Relaxed structures from a DFT study of the reaction SiH2I2* → SiH2I* + I* on Ni/Si-terminated NiSi(111) precovered with 2.6 PF3 per nm²

They can include metastable forms and reference structures, such as a clean host or a free molecule. Learned potentials proposed many of the starting structures, and made any amorphous part.

A slab (F9Ni42P3Si48), relaxed in rev-vdW-DF2 with the first 51 atoms held:
102
Lattice="12.2077 0 0 -3.6401 9.4845 0 0 0 27.5" pbc="T T F"
Si 10.925 0.632 6
Si 5.643 3.794 6
Si 0.36 6.955 6
Ni 10.224 2.833 6.214
Ni 4.942 5.995 6.214
Ni -0.341 9.156 6.214
Si 5.426 0.475 6.349
Si 0.144 3.637 6.349
Si 7.069 6.798 6.349
Si 1.746 1.488 6.425
Si 8.671 4.65 6.425
Si 3.389 7.811 6.425
Ni 3.874 2.291 6.56
Ni -1.409 5.453 6.56
Ni 5.516 8.614 6.56
Si 8.455 1.331 6.774
Si 3.172 4.492 6.774
Si -2.11 7.654 6.774
Ni 6.365 2.25 7.511
Ni 1.083 5.412 7.511
Ni 8.008 8.573 7.511
Ni -0.119 1.743 7.78
Ni 6.806 4.905 7.78
Ni 1.523 8.066 7.78
Si 9.998 2.662 8.517
Si 4.716 5.824 8.517
Si -0.567 8.985 8.517
Ni 2.372 1.702 8.731
Ni 9.297 4.863 8.731
Ni 4.015 8.025 8.731
Si 6.102 0.357 8.942
Si 4.499 2.505 8.866
Si 0.82 3.518 8.942
Si -0.783 5.667 8.866
Si 7.745 6.68 8.942
Si 6.142 8.828 8.866
Ni 8.229 1.16 9.077
Ni 2.947 4.321 9.077
Ni -2.336 7.483 9.077
Si 0.603 0.2 9.291
Si 7.528 3.361 9.291
Si 2.246 6.522 9.291
Ni 10.721 1.119 10.028
Ni 5.438 4.28 10.028
Ni 0.156 7.441 10.028
Ni 4.236 0.612 10.296
Ni -1.046 3.773 10.296
Ni 5.879 6.934 10.296
Si 2.147 1.531 11.033
Si 9.072 4.692 11.033
Si 3.789 7.854 11.033
Ni 6.722 0.553 11.215
Ni 1.433 3.723 11.219
Ni 8.351 6.871 11.232
Si 8.87 1.339 11.4
Si 5.163 2.372 11.434
Si 3.571 4.512 11.383
Si -1.718 7.671 11.402
Ni 7.306 3.149 11.55
Si -0.135 5.534 11.465
Ni 0.382 0.001 11.594
Ni 2.014 6.318 11.552
Si 6.837 8.678 11.58
Si -0.317 2.224 11.78
Si 6.6 5.369 11.857
Si 1.335 8.54 11.851
Ni 9.783 3.156 12.51
Ni 4.488 6.29 12.54
Ni -0.77 9.462 12.562
Ni 3.262 2.633 12.803
Ni -2.021 5.778 12.855
Ni 4.945 8.966 12.863
Si 6.558 0.334 13.596
Ni 5.729 2.538 13.631
Si 1.245 3.48 13.611
Si 8.171 6.646 13.594
Ni 0.415 5.689 13.672
Si 0.97 0.182 13.906
Si 7.863 3.244 13.864
Si 2.542 6.368 13.888
Si 9.44 1.34 14.005
Ni -0.522 1.931 13.974
Si 4.144 4.393 13.965
Si -1.136 7.573 13.98
Ni 7.316 8.902 14.134
Si 4.156 1.052 14.22
Ni 6.377 5.077 14.222
Si 5.685 7.303 14.226
Ni 1.097 8.248 14.188
Si -1.135 4.113 14.28
P 7.373 8.952 16.248
P 6.441 4.818 16.314
P 1.171 8.295 16.294
F 5.971 3.429 16.896
F 11.892 0.554 16.983
F 7.835 4.891 17.045
F 7.934 7.69 17.021
F 2.307 9.14 16.994
F 1.4 6.937 17.065
F 6.049 9.166 17.086
F -0.052 8.813 17.152
F 5.62 5.746 17.294
